Relaxed structures from a DFT study of these cases:
- a 2-atom Sb cluster on Ag(111)
- a single Sb adatom on Ag(111)
- a 3-atom Sb cluster on Ag(111)
- a 4-atom Sb cluster on Ag(111)
- a 5-atom Sb cluster on Ag(111)
- a 6-atom Sb cluster on Ag(111)

They can include metastable forms and reference structures, such as a clean host or a free molecule. Learned potentials proposed many of the starting structures, and made any amorphous part.

A slab (Ag64Sb6), relaxed in r2SCAN+rVV10 with the first 32 atoms held:
70
Lattice="11.5315 0 0 5.7657 9.9866 0 0 0 25.6" pbc="T T F"
Ag 1.441 0.832 2
Ag 4.324 0.832 2
Ag 7.207 0.832 2
Ag 10.09 0.832 2
Ag 2.883 3.329 2
Ag 5.766 3.329 2
Ag 8.649 3.329 2
Ag 11.532 3.329 2
Ag 4.324 5.826 2
Ag 7.207 5.826 2
Ag 10.09 5.826 2
Ag 12.973 5.826 2
Ag 5.766 8.322 2
Ag 8.649 8.322 2
Ag 11.532 8.322 2
Ag 14.414 8.322 2
Ag 2.883 1.664 4.354
Ag 5.766 1.664 4.354
Ag 8.649 1.664 4.354
Ag 11.532 1.664 4.354
Ag 4.324 4.161 4.354
Ag 7.207 4.161 4.354
Ag 10.09 4.161 4.354
Ag 12.973 4.161 4.354
Ag 5.766 6.658 4.354
Ag 8.649 6.658 4.354
Ag 11.532 6.658 4.354
Ag 14.414 6.658 4.354
Ag 7.207 9.154 4.354
Ag 10.09 9.154 4.354
Ag 12.973 9.154 4.354
Ag 15.856 9.154 4.354
Ag 0.013 0.009 6.684
Ag 5.772 0.013 6.659
Ag 1.46 2.503 6.721
Ag 4.319 2.525 6.673
Ag 7.206 2.486 6.694
Ag 10.104 2.499 6.681
Ag 2.9 4.981 6.672
Ag 5.771 4.995 6.693
Ag 8.666 5 6.687
Ag 11.531 5.002 6.676
Ag 7.223 7.497 6.685
Ag 10.099 7.493 6.697
Ag 12.985 7.494 6.658
Ag 15.848 7.493 6.694
Ag 8.657 9.979 6.678
Ag 14.404 9.98 6.703
Ag 4.316 0.879 8.92
Ag 12.997 5.819 8.919
Ag 10.103 0.835 9.001
Ag 8.664 3.334 8.999
Ag 11.528 3.302 9.045
Ag 7.234 5.837 9.003
Ag 5.784 8.33 8.997
Ag 11.548 8.344 8.951
Ag 1.427 0.838 9.06
Ag 7.245 0.857 9.096
Ag 2.9 3.356 9.132
Ag 5.799 3.37 9.059
Ag 4.383 5.832 9.055
Ag 10.089 5.818 9.083
Ag 8.642 8.32 9.08
Ag 14.46 8.338 9.095
Sb 2.988 0.333 11.378
Sb 5.446 1.762 11.371
Sb 11.889 4.847 11.36
Sb 14.357 6.249 11.362
Sb 10.271 7.585 11.411
Sb 12.83 9.047 11.413

A slab (Ag64Sb6), relaxed in r2SCAN+rVV10 with the first 32 atoms held:
70
Lattice="11.5315 0 0 5.7657 9.9866 0 0 0 25.6" pbc="T T F"
Ag 1.441 0.832 2
Ag 4.324 0.832 2
Ag 7.207 0.832 2
Ag 10.09 0.832 2
Ag 2.883 3.329 2
Ag 5.766 3.329 2
Ag 8.649 3.329 2
Ag 11.532 3.329 2
Ag 4.324 5.826 2
Ag 7.207 5.826 2
Ag 10.09 5.826 2
Ag 12.973 5.826 2
Ag 5.766 8.322 2
Ag 8.649 8.322 2
Ag 11.532 8.322 2
Ag 14.414 8.322 2
Ag 2.883 1.664 4.354
Ag 5.766 1.664 4.354
Ag 8.649 1.664 4.354
Ag 11.532 1.664 4.354
Ag 4.324 4.161 4.354
Ag 7.207 4.161 4.354
Ag 10.09 4.161 4.354
Ag 12.973 4.161 4.354
Ag 5.766 6.658 4.354
Ag 8.649 6.658 4.354
Ag 11.532 6.658 4.354
Ag 14.414 6.658 4.354
Ag 7.207 9.154 4.354
Ag 10.09 9.154 4.354
Ag 12.973 9.154 4.354
Ag 15.856 9.154 4.354
Ag 8.639 0 6.67
Ag 1.435 2.475 6.701
Ag 4.321 2.48 6.691
Ag 7.203 2.497 6.665
Ag 10.088 2.494 6.679
Ag 5.756 4.996 6.68
Ag 8.662 5.008 6.688
Ag 11.528 4.997 6.671
Ag 14.403 4.995 6.679
Ag 4.346 7.489 6.673
Ag 7.201 7.495 6.685
Ag 10.069 7.488 6.686
Ag 12.971 7.485 6.659
Ag 8.647 9.982 6.727
Ag 11.523 9.976 6.668
Ag 17.293 9.981 6.703
Ag 14.439 8.316 8.928
Ag 7.165 0.878 8.995
Ag 10.085 0.873 9.016
Ag 2.88 3.305 9.013
Ag 5.76 3.336 9.013
Ag 8.634 3.34 9.006
Ag 11.521 3.323 9.012
Ag 4.341 5.779 9.027
Ag 7.209 5.801 9.022
Ag 12.962 5.772 9.015
Ag 11.517 8.312 8.958
Ag 4.311 0.837 9.085
Ag 1.414 0.867 9.098
Ag 10.087 5.784 9.089
Ag 8.656 8.249 9.067
Ag 5.777 8.291 9.066
Sb 7.26 9.162 11.348
Sb 14.515 9.883 11.329
Sb 11.633 6.818 11.374
Sb 14.696 6.884 11.36
Sb 11.513 9.746 11.408
Sb 5.111 8.616 12.953

A slab (Ag64Sb6), relaxed in r2SCAN+rVV10 with the first 32 atoms held:
70
Lattice="11.5315 0 0 5.7657 9.9866 0 0 0 25.6" pbc="T T F"
Ag 1.441 0.832 2
Ag 4.324 0.832 2
Ag 7.207 0.832 2
Ag 10.09 0.832 2
Ag 2.883 3.329 2
Ag 5.766 3.329 2
Ag 8.649 3.329 2
Ag 11.532 3.329 2
Ag 4.324 5.826 2
Ag 7.207 5.826 2
Ag 10.09 5.826 2
Ag 12.973 5.826 2
Ag 5.766 8.322 2
Ag 8.649 8.322 2
Ag 11.532 8.322 2
Ag 14.414 8.322 2
Ag 2.883 1.664 4.354
Ag 5.766 1.664 4.354
Ag 8.649 1.664 4.354
Ag 11.532 1.664 4.354
Ag 4.324 4.161 4.354
Ag 7.207 4.161 4.354
Ag 10.09 4.161 4.354
Ag 12.973 4.161 4.354
Ag 5.766 6.658 4.354
Ag 8.649 6.658 4.354
Ag 11.532 6.658 4.354
Ag 14.414 6.658 4.354
Ag 7.207 9.154 4.354
Ag 10.09 9.154 4.354
Ag 12.973 9.154 4.354
Ag 15.856 9.154 4.354
Ag 8.673 4.982 6.648
Ag 5.764 0.004 6.674
Ag 4.34 2.523 6.678
Ag 7.217 2.501 6.683
Ag 10.078 2.481 6.702
Ag 12.968 2.502 6.656
Ag 5.776 5.001 6.66
Ag 11.533 5.014 6.707
Ag 14.398 5.008 6.675
Ag 7.203 7.487 6.664
Ag 10.091 7.482 6.679
Ag 12.989 7.498 6.698
Ag 15.852 7.505 6.688
Ag 8.646 9.98 6.668
Ag 14.415 9.978 6.699
Ag 17.289 9.982 6.696
Ag 7.27 5.803 8.923
Ag 1.443 0.857 8.993
Ag 4.306 0.866 8.991
Ag 7.162 0.85 9.004
Ag 2.863 3.322 8.99
Ag 11.536 3.328 9.006
Ag 4.283 5.786 8.953
Ag 5.792 8.342 9.038
Ag 8.658 8.364 9.013
Ag 11.489 8.358 8.991
Ag 10.11 0.81 9.081
Ag 5.767 3.332 9.052
Ag 8.683 3.298 9.059
Ag 10.113 5.826 9.068
Ag 12.976 5.828 9.092
Ag 14.434 8.309 9.088
Sb 5.411 6.616 11.341
Sb 8.598 0.051 11.447
Sb 7.258 4.267 11.406
Sb 8.307 6.962 11.422
Sb 12.811 7.545 11.453
Sb 15.056 7.884 13.173

A slab (Ag64Sb6), relaxed in RPBE with the first 32 atoms held:
70
Lattice="11.9102 0 0 5.9551 10.3145 0 0 0 26.4407" pbc="T T F"
Ag 1.488 0.859 2.066
Ag 4.466 0.859 2.066
Ag 7.444 0.859 2.066
Ag 10.421 0.859 2.066
Ag 2.978 3.438 2.066
Ag 5.955 3.438 2.066
Ag 8.933 3.438 2.066
Ag 11.911 3.438 2.066
Ag 4.466 6.017 2.066
Ag 7.444 6.017 2.066
Ag 10.421 6.017 2.066
Ag 13.399 6.017 2.066
Ag 5.955 8.595 2.066
Ag 8.933 8.595 2.066
Ag 11.911 8.595 2.066
Ag 14.887 8.595 2.066
Ag 2.978 1.719 4.497
Ag 5.955 1.719 4.497
Ag 8.933 1.719 4.497
Ag 11.911 1.719 4.497
Ag 4.466 4.298 4.497
Ag 7.444 4.298 4.497
Ag 10.421 4.298 4.497
Ag 13.399 4.298 4.497
Ag 5.955 6.877 4.497
Ag 8.933 6.877 4.497
Ag 11.911 6.877 4.497
Ag 14.887 6.877 4.497
Ag 7.444 9.455 4.497
Ag 10.421 9.455 4.497
Ag 13.399 9.455 4.497
Ag 16.377 9.455 4.497
Ag 0.013 0.009 6.894
Ag 5.954 0.006 6.872
Ag 1.497 2.581 6.944
Ag 4.457 2.599 6.88
Ag 7.434 2.561 6.907
Ag 10.436 2.583 6.893
Ag 2.989 5.143 6.877
Ag 5.947 5.151 6.914
Ag 8.948 5.165 6.898
Ag 11.903 5.164 6.89
Ag 7.459 7.743 6.898
Ag 10.425 7.737 6.911
Ag 13.403 7.735 6.871
Ag 16.357 7.737 6.908
Ag 8.937 10.303 6.891
Ag 14.869 10.304 6.92
Ag 4.449 0.906 9.2
Ag 13.424 5.992 9.197
Ag 11.922 8.607 9.236
Ag 10.434 0.863 9.271
Ag 8.938 3.439 9.265
Ag 7.452 6.019 9.274
Ag 5.963 8.598 9.266
Ag 1.473 0.856 9.369
Ag 7.475 0.874 9.396
Ag 11.899 3.418 9.361
Ag 2.988 3.454 9.394
Ag 5.977 3.464 9.368
Ag 4.506 6.019 9.362
Ag 10.407 6.008 9.386
Ag 8.921 8.582 9.384
Ag 14.918 8.611 9.397
Sb 3.132 0.302 11.71
Sb 5.618 1.749 11.707
Sb 12.277 5.093 11.703
Sb 14.767 6.52 11.702
Sb 10.639 7.847 11.758
Sb 13.211 9.328 11.76

A slab (Ag64Sb6), relaxed in PBEsol with the first 32 atoms held:
70
Lattice="11.467 0 0 5.7335 9.9307 0 0 0 25.4569" pbc="T T F"
Ag 1.433 0.827 1.989
Ag 4.3 0.827 1.989
Ag 7.167 0.827 1.989
Ag 10.034 0.827 1.989
Ag 2.867 3.31 1.989
Ag 5.734 3.31 1.989
Ag 8.601 3.31 1.989
Ag 11.467 3.31 1.989
Ag 4.3 5.793 1.989
Ag 7.167 5.793 1.989
Ag 10.034 5.793 1.989
Ag 12.901 5.793 1.989
Ag 5.734 8.275 1.989
Ag 8.601 8.275 1.989
Ag 11.467 8.275 1.989
Ag 14.333 8.275 1.989
Ag 2.867 1.655 4.33
Ag 5.734 1.655 4.33
Ag 8.601 1.655 4.33
Ag 11.467 1.655 4.33
Ag 4.3 4.138 4.33
Ag 7.167 4.138 4.33
Ag 10.034 4.138 4.33
Ag 12.901 4.138 4.33
Ag 5.734 6.621 4.33
Ag 8.601 6.621 4.33
Ag 11.467 6.621 4.33
Ag 14.333 6.621 4.33
Ag 7.167 9.103 4.33
Ag 10.034 9.103 4.33
Ag 12.9 9.103 4.33
Ag 15.767 9.103 4.33
Ag 0.002 0.004 6.647
Ag 5.733 0.006 6.621
Ag 4.288 2.504 6.638
Ag 10.038 2.48 6.645
Ag 2.877 4.948 6.636
Ag 8.607 4.967 6.649
Ag 11.456 4.967 6.639
Ag 12.905 7.448 6.62
Ag 7.173 7.45 6.65
Ag 8.598 9.919 6.641
Ag 1.443 2.486 6.684
Ag 7.159 2.47 6.656
Ag 5.732 4.963 6.652
Ag 10.032 7.446 6.661
Ag 15.753 7.448 6.655
Ag 14.318 9.922 6.665
Ag 4.286 0.86 8.871
Ag 8.604 3.31 8.949
Ag 12.915 5.778 8.87
Ag 11.475 8.286 8.906
Ag 1.401 0.828 9.007
Ag 7.195 0.848 9.043
Ag 10.033 0.824 8.951
Ag 5.756 3.348 9.005
Ag 11.449 3.276 9
Ag 4.35 5.792 8.996
Ag 7.181 5.798 8.951
Ag 10.016 5.773 9.036
Ag 5.739 8.277 8.95
Ag 8.578 8.265 9.037
Ag 14.369 8.285 9.042
Ag 2.873 3.324 9.088
Sb 2.946 0.316 11.283
Sb 5.418 1.754 11.278
Sb 11.806 4.836 11.278
Sb 14.285 6.25 11.276
Sb 10.205 7.528 11.328
Sb 12.762 9.001 11.328

A slab (Ag64Sb6), relaxed in RPBE with the first 32 atoms held:
70
Lattice="11.9102 0 0 5.9551 10.3145 0 0 0 26.4407" pbc="T T F"
Ag 1.488 0.859 2.066
Ag 4.466 0.859 2.066
Ag 7.444 0.859 2.066
Ag 10.421 0.859 2.066
Ag 2.978 3.438 2.066
Ag 5.955 3.438 2.066
Ag 8.933 3.438 2.066
Ag 11.911 3.438 2.066
Ag 4.466 6.017 2.066
Ag 7.444 6.017 2.066
Ag 10.421 6.017 2.066
Ag 13.399 6.017 2.066
Ag 5.955 8.595 2.066
Ag 8.933 8.595 2.066
Ag 11.911 8.595 2.066
Ag 14.887 8.595 2.066
Ag 2.978 1.719 4.497
Ag 5.955 1.719 4.497
Ag 8.933 1.719 4.497
Ag 11.911 1.719 4.497
Ag 4.466 4.298 4.497
Ag 7.444 4.298 4.497
Ag 10.421 4.298 4.497
Ag 13.399 4.298 4.497
Ag 5.955 6.877 4.497
Ag 8.933 6.877 4.497
Ag 11.911 6.877 4.497
Ag 14.887 6.877 4.497
Ag 7.444 9.455 4.497
Ag 10.421 9.455 4.497
Ag 13.399 9.455 4.497
Ag 16.377 9.455 4.497
Ag 5.953 0.001 6.884
Ag 4.484 2.607 6.889
Ag 7.451 2.58 6.896
Ag 10.396 2.557 6.926
Ag 13.387 2.58 6.858
Ag 8.951 5.143 6.86
Ag 5.965 5.167 6.875
Ag 11.914 5.179 6.917
Ag 14.866 5.171 6.886
Ag 7.435 7.728 6.88
Ag 10.418 7.729 6.888
Ag 13.419 7.743 6.914
Ag 16.368 7.75 6.907
Ag 8.926 10.301 6.879
Ag 14.886 10.297 6.915
Ag 17.85 10.304 6.911
Ag 4.414 5.965 9.23
Ag 7.514 5.992 9.213
Ag 1.487 0.886 9.263
Ag 4.446 0.891 9.261
Ag 7.397 0.879 9.286
Ag 2.946 3.425 9.259
Ag 5.96 3.445 9.346
Ag 11.905 3.436 9.283
Ag 10.443 6.015 9.333
Ag 5.985 8.616 9.334
Ag 8.942 8.627 9.31
Ag 11.863 8.627 9.27
Ag 10.429 0.827 9.382
Ag 8.949 3.413 9.374
Ag 13.396 6.03 9.398
Ag 14.906 8.576 9.404
Sb 5.502 6.866 11.677
Sb 7.385 4.515 11.763
Sb 8.418 7.243 11.772
Sb 13.276 7.834 11.83
Sb 14.854 10.308 11.824
Sb 15.549 8.127 13.598

A slab (Ag64Sb6), relaxed in PBEsol with the first 32 atoms held:
70
Lattice="11.467 0 0 5.7335 9.9307 0 0 0 25.4569" pbc="T T F"
Ag 1.433 0.827 1.989
Ag 4.3 0.827 1.989
Ag 7.167 0.827 1.989
Ag 10.034 0.827 1.989
Ag 2.867 3.31 1.989
Ag 5.734 3.31 1.989
Ag 8.601 3.31 1.989
Ag 11.467 3.31 1.989
Ag 4.3 5.793 1.989
Ag 7.167 5.793 1.989
Ag 10.034 5.793 1.989
Ag 12.901 5.793 1.989
Ag 5.734 8.275 1.989
Ag 8.601 8.275 1.989
Ag 11.467 8.275 1.989
Ag 14.333 8.275 1.989
Ag 2.867 1.655 4.33
Ag 5.734 1.655 4.33
Ag 8.601 1.655 4.33
Ag 11.467 1.655 4.33
Ag 4.3 4.138 4.33
Ag 7.167 4.138 4.33
Ag 10.034 4.138 4.33
Ag 12.901 4.138 4.33
Ag 5.734 6.621 4.33
Ag 8.601 6.621 4.33
Ag 11.467 6.621 4.33
Ag 14.333 6.621 4.33
Ag 7.167 9.103 4.33
Ag 10.034 9.103 4.33
Ag 12.9 9.103 4.33
Ag 15.767 9.103 4.33
Ag 4.308 2.504 6.635
Ag 7.17 2.484 6.645
Ag 12.892 2.488 6.615
Ag 5.733 4.972 6.625
Ag 8.618 4.953 6.611
Ag 14.318 4.982 6.643
Ag 7.159 7.444 6.626
Ag 10.033 7.437 6.647
Ag 8.593 9.922 6.625
Ag 11.461 9.929 6.639
Ag 10.02 2.468 6.657
Ag 11.464 4.986 6.667
Ag 12.91 7.456 6.667
Ag 15.761 7.458 6.658
Ag 14.33 9.922 6.663
Ag 17.189 9.922 6.653
Ag 1.433 0.853 8.931
Ag 4.268 0.858 8.93
Ag 2.841 3.304 8.93
Ag 11.473 3.308 8.943
Ag 4.257 5.754 8.937
Ag 7.21 5.766 8.871
Ag 7.105 0.841 8.959
Ag 10.061 0.809 9.015
Ag 5.715 3.307 8.991
Ag 8.634 3.269 8.997
Ag 10.049 5.784 9.025
Ag 12.894 5.79 9.035
Ag 5.76 8.298 8.992
Ag 8.6 8.322 8.96
Ag 11.416 8.31 8.961
Ag 14.358 8.262 9.04
Sb 8.545 0.127 11.323
Sb 7.181 4.178 11.285
Sb 5.436 6.644 11.276
Sb 8.391 6.799 11.294
Sb 12.784 7.508 11.344
Sb 14.992 7.934 13.077
